Calculated properties

## wurtzite GaN (space group P63mc), interstitial Pt, charge +1, spin 1/2, about C1 symmetry, nucleus: Ga with 4 N at 1.92 to 1.98 Å and 1 Pt at 2.65 Å, 2.65 Å from the atom with the most spin
r2SCAN on HSE06 geometries results
remark: the isotropic part lacks core polarization; in a test radical the isotropic part was over 25% off the all-electron value
A_iso(⁶⁹Ga): -23.1 MHz
anisotropic part (A∥ − a_iso)/2 of the ⁶⁹Ga hyperfine interaction: 0.63 MHz